Calculated properties

Sr4SbBiO (space group I4mm) | r2SCAN meta-GGA (remark: doubtful: two programs disagree under PBEsol) | average high-frequency dielectric constant: 7.593 | directionally averaged long-wavelength refractive index: 2.756
InTaF6 (space group R-3) | r2SCAN meta-GGA | average high-frequency dielectric constant: 2.035 | directionally averaged long-wavelength refractive index: 1.427 | ne − no: 0.000